Computed values

Compound	Space group	Functional	Remark	Enthalpy of mixing ΔH_mix from the Amm2 end members Pb2Sn2S3Te and Pb2Sn2Se3Te [meV atom⁻¹]
Pb2Sn2SeS2Te	Amm2	PBE0-1/3	doubtful: it includes the strain energy of another functional's geometry	4.865